## orthorhombic Ba₂SnGe in Amm2, (010) facet, 5.2 Å slab
LDA results
ionization energy: 1.20 eV

## tetragonal BeZnS₂ in I-42d, gallium-on-zinc substitution (GaZn), 1 of 8 replaced
HSE06 results
remark: doubtful
total magnetic moment per cell: 0.500 Bohr magnetons
largest on-site spin moment: 0.167 Bohr magnetons

## monoclinic Mo₃S₂SeTe₃ in Cm, 2D sheet, 1 layer thick
r2SCAN+rVV10+SOC results
remark: doubtful
conduction band minimum below the vacuum level: 4.25 eV

## tetragonal Ca₂MgCu₄ in I4/mcm
AM05 results
electronic density of states near the Fermi level (within about 0.4 eV): 0.484 states/eV per atom